Computed values

At the hybrid DFT (HSE06) level, a N–N defect pair (Nᵢ–Nᵢ) in 4H-SiC (ground-state structure at each charge state q) (remark: not checked against measurements) shows a relaxation volume in charge state 0 of 18.3 Å3, a biaxial strain coefficient of the formation energy, (001) plane, tensile strain positive, charge state q = 0 of -502 meV/%, a strain derivative of the defect formation energy for uniaxial stress along [100] (tensile strain positive), charge state 0, minimum over defect orientations of -387 meV/% and a maximum ∂E_form/∂ε over orientations, uniaxial tension along [100] with lateral relaxation, charge state 0 of -87 meV/%.

According to DD-r2SCAN, a Mg–S defect pair (MgC–SC) in cubic diamond (C) (ground-state structure at each charge state q) has a relaxation volume in charge state +1 with the Fermi level at the valence band maximum of 15.4 Å3, a ΔV_rel (q = +1, EF = EC) of 16.2 Å3, a gradient of formation energy against tensile biaxial strain, (001) plane, charge +1, p-type limit (EF at VBM) of -803 meV/%, a minimum ∂E_form/∂ε over orientations, uniaxial tension along [110] with lateral relaxation, charge state +1, Fermi level at Ev of -542 meV/% and a maximum strain derivative of the defect formation energy over orientations, uniaxial tension along [110], charge state +1, Fermi level at the VBM of -253 meV/%.

According to hybrid DFT (HSE06), a Ga–S defect pair (GaAl–SN) in wurtzite AlN (space group No. 186) (ground-state structure at each charge state q) (remark: not checked against measurements) has a relaxation volume in charge state -1 with the Fermi level at the valence band maximum of 20.0 Å3, a ΔV_rel (q = -1, EF = EC) of 13.0 Å3, a gradient of formation energy against tensile biaxial strain, (001) plane, charge -1, p-type limit (EF at VBM) of -424 meV/%, a minimum ∂E_form/∂ε over orientations, uniaxial tension along [100] with lateral relaxation, charge state -1, Fermi level at Ev of -152 meV/% and a maximum strain derivative of the defect formation energy over orientations, uniaxial tension along [100], charge state -1, Fermi level at the VBM of -149 meV/%.

At the DFT (r2SCAN) level, Tc replacing Si (TcSi) in zinc-blende Si₀.₅Ge₀.₅ (ordered phase of the alloy, minimum-energy defect configuration at each q) (remark: not checked against measurements) shows a relaxation volume in charge state 0 of 2.7 Å3, a lowest (most negative or least positive) strain derivative of the formation energy among defect orientations, (001) biaxial tension, q = 0 of -25 meV/%, a biaxial strain coefficient of the defect formation energy ((001) plane, tensile positive), highest value over all orientations, charge state 0 of -5 meV/%, a strain derivative of the defect formation energy for uniaxial stress along [110] (tensile strain positive), charge state 0, minimum over defect orientations of -12 meV/% and a maximum ∂E_form/∂ε over orientations, uniaxial tension along [110] with lateral relaxation, charge state 0 of -2 meV/%.

According to hybrid DFT (HSE06), Fe replacing Ga (FeGa) in CuAu-I ordered In₀.₅Ga₀.₅As (space group No. 115) (ordered phase of the alloy, minimum-energy defect configuration at each q) (remark: not checked against measurements) has a relaxation volume in charge state -1 with the Fermi level at the valence band maximum of 0.5 Å3, a ΔV_rel (q = -1, EF = EC) of -16.2 Å3, a gradient of formation energy against tensile biaxial strain, (001) plane, charge -1, p-type limit (EF at VBM) of 11 meV/% and a strain derivative of the defect formation energy, dE_f/dε, for uniaxial tensile stress along [100] (tetragonal cell axes), q = -1, EF at the VBM of 5 meV/%.

According to DFT (r2SCAN), Si on Hf's site next to Ta on Hf's site in HfZrO4 (space group Pc) (an ordered alloy, in its lowest form at each charge) (remark: not checked against measurements) has a relaxation volume in charge state +1 with the Fermi level at the valence band maximum of -2.0 Å3, a ΔV_rel (q = +1, EF = EC) of 0.1 Å3, a gradient of formation energy against tensile biaxial strain, (001) plane, charge +1, p-type limit (EF at VBM) of -66 meV/% and a rate of change of formation energy with axial tensile strain, stress applied along [100] only, charge +1, electron chemical potential at the valence band maximum of -95 meV/%.

According to HSEsol, Al on Si's site next to F on O's site in ZrSiO4 (space group I41/amd) (in its lowest form at each charge) (remark: not checked against measurements) has a relaxation volume in charge state -1 with the Fermi level at the valence band maximum of 8.9 Å3 and a ΔV_rel (q = -1, EF = EC) of 4.8 Å3.

According to DFT (r2SCAN), Hf on Al's site next to N on O's site in theta-Al2O3 (space group C2/m) (in its lowest form at each charge) (remark: not checked against measurements) has a relaxation volume in charge state -2 with the Fermi level at the valence band maximum of 16.6 Å3, a ΔV_rel (q = -2, EF = EC) of 2.2 Å3, a gradient of formation energy against tensile biaxial strain, (001) plane, charge -2, p-type limit (EF at VBM) of -364 meV/% and a rate of change of formation energy with axial tensile strain, stress applied along [100] only, charge -2, electron chemical potential at the valence band maximum of -134 meV/%.

At the DFT (r2SCAN) level, interstitial He (Heᵢ) in cubic TaC (most stable configuration on the diffusion path) (remark: not checked against measurements) shows a trace of the relaxation volume tensor of 5.7 Å3.

At the HSEsol level, a Ga antisite on the Sb site (GaSb) in cubic GaSb (ground-state structure at each charge state q) (remark: not checked against measurements) shows a relaxation volume in charge state -1 with the Fermi level at the valence band maximum of -8.6 Å3, a ΔV_rel (q = -1, EF = EC) of -31.5 Å3, a gradient of formation energy against tensile biaxial strain, (001) plane, charge -1, p-type limit (EF at VBM) of 35 meV/%, a minimum ∂E_form/∂ε over orientations, uniaxial tension along [110] with lateral relaxation, charge state -1, Fermi level at Ev of -5 meV/% and a maximum strain derivative of the defect formation energy over orientations, uniaxial tension along [110], charge state -1, Fermi level at the VBM of 39 meV/%.

According to DD-r2SCAN, a N–Nb defect pair (NO–NbSn) in rutile SnO₂ (space group No. 136) (ground-state structure at each charge state q) (remark: the pair may not be bound; not checked against measurements) has a relaxation volume in charge state +1 with the Fermi level at the valence band maximum of 1.3 Å3 and a ΔV_rel (q = +1, EF = EC) of 9.9 Å3.

At the DFT (r2SCAN) level, He trapped at a vacancy of Al in Ru2Al3 (space group I4/mmm) (the lowest of the inequivalent Al sites, He next to 9 Al and 5 Ru) (remark: rough, from a coarse k-mesh) shows a trace of the relaxation volume tensor of -1.6 Å3.

According to DFT (r2SCAN), a Ta–vacancy defect pair (TaZr–VO) in monoclinic ZrO₂ (ground-state structure at each charge state q) (remark: not checked against measurements) has a relaxation volume in charge state +1 with the Fermi level at the valence band maximum of -5.9 Å3, a ΔV_rel (q = +1, EF = EC) of -5.8 Å3, a gradient of formation energy against tensile biaxial strain, (001) plane, charge +1, p-type limit (EF at VBM) of 87 meV/% and a rate of change of formation energy with axial tensile strain, stress applied along [100] only, charge +1, electron chemical potential at the valence band maximum of 54 meV/%.

According to DD-r2SCAN, Au replacing Ga (AuGa) in zinc-blende GaP (space group No. 216) (ground-state structure at each charge state q) (remark: not checked against measurements) has a relaxation volume in charge state -1 with the Fermi level at the valence band maximum of 2.5 Å3, a ΔV_rel (q = -1, EF = EC) of 5.3 Å3, a biaxial strain coefficient of the defect formation energy ((001) plane, tensile positive), lowest value over all orientations, charge state -1, Fermi energy at the valence-band edge of -91 meV/%, a (dE_f/dε_∥)_max over orientations, (001) biaxial strain, tension positive, q = -1, EF = E_VBM of 22 meV/%, a minimum ∂E_form/∂ε over orientations, uniaxial tension along [110] with lateral relaxation, charge state -1, Fermi level at Ev of -45 meV/% and a maximum strain derivative of the defect formation energy over orientations, uniaxial tension along [110], charge state -1, Fermi level at the VBM of 11 meV/%.

At the DD-r2SCAN level, a S–Cu defect pair (S_O–Cuᵢ) in monoclinic HfO₂ (space group No. 14) (ground-state structure at each charge state q) (remark: not checked against measurements) shows a relaxation volume in charge state +1 with the Fermi level at the valence band maximum of 6.8 Å3, a ΔV_rel (q = +1, EF = EC) of 8.0 Å3, a gradient of formation energy against tensile biaxial strain, (001) plane, charge +1, p-type limit (EF at VBM) of -358 meV/% and a rate of change of formation energy with axial tensile strain, stress applied along [100] only, charge +1, electron chemical potential at the valence band maximum of 1 meV/%.

At the DFT (r2SCAN) level, Mg on Ga's site next to interstitial Li in wurtzite GaN (space group P63mc) (in its lowest form at each charge) (remark: not checked against measurements) shows a relaxation volume in charge state 0 of 6.9 Å3, a biaxial strain coefficient of the formation energy, (001) plane, tensile strain positive, charge state q = 0 of -154 meV/%, a strain derivative of the defect formation energy for uniaxial stress along [100] (tensile strain positive), charge state 0, minimum over defect orientations of -57 meV/% and a maximum ∂E_form/∂ε over orientations, uniaxial tension along [100] with lateral relaxation, charge state 0 of -42 meV/%.

At the DFT (r2SCAN) level, Ar trapped at a vacancy of Al in Ti2AlC (space group P63/mmc) (Ar next to 6 Ti and 6 Al) (remark: rough, from a coarse k-mesh) shows a trace of the relaxation volume tensor of 5.1 Å3.

According to DFT (r2SCAN), a Li–Ti defect pair (LiMg–TiMg) in rock-salt MgO (ground-state structure at each charge state q) (remark: not checked against measurements) has a relaxation volume in charge state -1 with the Fermi level at the valence band maximum of 3.7 Å3 and a ΔV_rel (q = -1, EF = EC) of -6.1 Å3.

According to DD-r2SCAN, a Cu–S defect pair (CuGa–SAs) in zinc-blende GaAs (ground-state structure at each charge state q) has a relaxation volume in charge state 0 of -9.4 Å3, a lowest (most negative or least positive) strain derivative of the formation energy among defect orientations, (001) biaxial tension, q = 0 of 42 meV/%, a biaxial strain coefficient of the defect formation energy ((001) plane, tensile positive), highest value over all orientations, charge state 0 of 67 meV/%, a strain derivative of the defect formation energy for uniaxial stress along [110] (tensile strain positive), charge state 0, minimum over defect orientations of 12 meV/% and a maximum ∂E_form/∂ε over orientations, uniaxial tension along [110] with lateral relaxation, charge state 0 of 54 meV/%.

According to DD-r2SCAN, a Mg–N defect pair (MgSc–NO) in cubic Sc₂O₃ (ground-state structure at each charge state q) (remark: not checked against measurements) has a relaxation volume in charge state +1 with the Fermi level at the valence band maximum of 1.1 Å3 and a ΔV_rel (q = +1, EF = EC) of 2.4 Å3.

According to DFT (r2SCAN), a Si–Si defect pair (SiAs–SiB) in cubic BAs (space group No. 216) (ground-state structure at each charge state q) (remark: not checked against measurements) has a relaxation volume in charge state 0 of 11.6 Å3, a biaxial strain coefficient of the formation energy, (001) plane, tensile strain positive, charge state q = 0 of -157 meV/%, a strain derivative of the defect formation energy for uniaxial stress along [110] (tensile strain positive), charge state 0, minimum over defect orientations of -81 meV/% and a maximum ∂E_form/∂ε over orientations, uniaxial tension along [110] with lateral relaxation, charge state 0 of -74 meV/%.

According to DD-r2SCAN, a F–F defect pair (FO–FO) in alpha-quartz GeO₂ (ground-state structure at each charge state q) (remark: not checked against measurements) has a relaxation volume in charge state 0 of 6.6 Å3, a biaxial strain coefficient of the formation energy, (001) plane, tensile strain positive, charge state q = 0 of -48 meV/%, a strain derivative of the defect formation energy for uniaxial stress along [100] (tensile strain positive), charge state 0, minimum over defect orientations of -29 meV/% and a maximum ∂E_form/∂ε over orientations, uniaxial tension along [100] with lateral relaxation, charge state 0 of -1 meV/%.

At the hybrid DFT (HSE06) level, Si on B's site next to a vacancy of N in BN (space group F-43m) (in its lowest form at each charge) (remark: not checked against measurements) shows a relaxation volume in charge state 0 of 3.1 Å3, a biaxial strain coefficient of the formation energy, (001) plane, tensile strain positive, charge state q = 0 of -123 meV/%, a strain derivative of the defect formation energy for uniaxial stress along [110] (tensile strain positive), charge state 0, minimum over defect orientations of -166 meV/% and a maximum ∂E_form/∂ε over orientations, uniaxial tension along [110] with lateral relaxation, charge state 0 of 42 meV/%.

According to DD-r2SCAN, a Be–F defect pair (BeGa–FO) in beta-Ga₂O₃ (space group No. 12) (ground-state structure at each charge state q) (remark: not checked against measurements) has a relaxation volume in charge state +1 with the Fermi level at the valence band maximum of -4.3 Å3 and a ΔV_rel (q = +1, EF = EC) of 2.8 Å3.

According to DFT (r2SCAN), B hopping between interstitial positions in Ta₂C (space group No. 164) (highest TS for 2D diffusion in the (001) plane, B coordination: 2 Ta) (remark: rough, from a coarse k-mesh) has a trace of the relaxation volume tensor of 10.7 Å3.

At the DFT (r2SCAN) level, interstitial Au (Auᵢ) in CaF₂ (space group No. 225) (most stable configuration on the diffusion path) (remark: not checked against measurements) shows a relaxation volume in charge state +1 with the Fermi level at the valence band maximum of 21.0 Å3 and a ΔV_rel (q = +1, EF = EC) of 31.7 Å3.